| formula | symmetry | system | method | remark | ionization energy [eV] | measured |
|---|---|---|---|---|---|---|
| Sr5S4Se | C2/m | (100) surface, 12.3 Å film | r2SCAN+D3(BJ)-ATM | - | 3.50 | - |
| Ag2SnSSe2 | Cmc21 | (010) surface, 10.9 Å film | rMS-RPBEl | - | 5.32 | - |
| Y2Se3 | R-3c | (10-11) surface, 11.7 Å film | WC | - | 5.51 | - |
| Y4N2Te3 | C2/m, No. 12 | (010) surface, 8.1 Å slab | HLE16 | - | 5.15 | - |
| chalcopyrite AlGaAs2 | I-42d, No. 122 | (110) surface, 14.0 Å slab | DFT (r2SCAN) | - | 5.39 | - |
| Ag2MgSiS4 | I-42m, No. 121 | (100) surface, 5.5 Å slab | DFT-PBEsol | - | 5.74 | - |
| Co2CuAs2O8 | P-1, No. 2 | (001) surface, 6.2 Å slab | HISS | - | 9.11 | - |
| RbTiSe2 | C2/c | (001) surface, 5.5 Å film | r2SCAN+rVV10 | - | 4.49 | - |
| SrHOI | Pnma, No. 62 | (010) surface, 4.2 Å slab | PBEsol+D3(BJ) | - | 5.86 | - |
| AuAgCl4 | - | neutral vacancy on the chlorine sublattice (V(Cl)) (1-fold site) in a sheet, 36 atoms/cell | HISS | - | 8.16 | - |
| Mg2Cd3SeTe4 | R3m | (11-20) surface, 9.0 Å film | DFT-PBEsol | - | 5.58 | - |
| In3GaSe3S | - | neutral S-on-In antisite (next to 1 Ga and 3 Se) in a sheet, 32-atom cell | DFT-PBEsol | doubtful | 5.85 | - |
| Zn2Cd3Se2Te3 | Imm2, No. 44 | (100) surface, 4.3 Å slab | r2SCAN+rVV10 | - | 5.45 | - |
| WTiO4 | Pmc21 | (110) surface, 3.6 Å film | BLYP | - | 4.65 | - |
| LaYO3 | P6/mmm | (10-11) surface, 4.0 Å film | DFT (r2SCAN) | - | 4.16 | - |
| Bi2S2Se | - | neutral vacancy on the selenium sublattice (V(Se)) in a sheet, 35 atoms/cell | DFT (LDA) | - | 5.61 | - |
| Y2Te3 | Fddd, No. 70 | (001) surface, 12.9 Å slab | HISS | - | 5.71 | - |
| AlSb | P4_2/mnm, No. 136 | (001) surface, 10.9 Å slab | hybrid DFT (HSE06) | - | 5.21 | AlSb (phase not stated): ionisation energy = 5.22 eV (photothreshold) |
| UCdO4 | Cmmm | (010) surface, 10.6 Å film | DFT (r2SCAN) | - | 7.02 | - |
| In4Se3S | - | 2D form | DFT (LDA) | doubtful | 6.18 | - |
| Pt3TeS2Se3 | Cm | sheet, 3 layers | HSE06+D3(BJ) | doubtful | 4.82 | - |
| Ga3Al2As5 | I-4m2 | (100) surface, 4.0 Å film | DFT (LDA) | - | 5.55 | - |
| SnRhZrLi | F-43m, No. 216 | (110) surface, 9.0 Å slab | DFT (r2SCAN) | - | 3.11 | - |
| Sn2SSe3 | P-1, No. 2 | 2D form, number of layers: 2 | HSE06+D3 | - | 6.65 | - |
| BiNbO4 | Cmc21 | (110) surface, 3.8 Å film | hybrid DFT (HSE06) | - | 7.88 | - |
| Ag2CaSiSe4 | I222, No. 23 | (100) surface, 14.1 Å slab | MS-PBEl | - | 4.95 | - |
| YHOSe | P2_1/m, No. 11 | (010) surface, 13.8 Å slab | hybrid DFT (HSE06) | - | 5.35 | - |
| CoFeCaC2 | I-4m2, No. 119 | (100) surface, 6.8 Å slab | hybrid DFT (HSE06) | - | 4.21 | - |
| CaSb | R3m, No. 160 | (11-20) surface, 4.8 Å slab | DFT-PBEsol | - | 3.77 | - |
| ZnCN2 | I-42d, No. 122 | (110) surface, 9.3 Å slab | DFT (r2SCAN) | - | 6.34 | - |
| NiMn2O8 | - | 2D form | hybrid DFT (HSE06) | - | 9.37 | - |
| BeZn2Te3 | Imm2 | (100) surface, 6.3 Å film | hybrid DFT (HSE06) | - | 5.81 | - |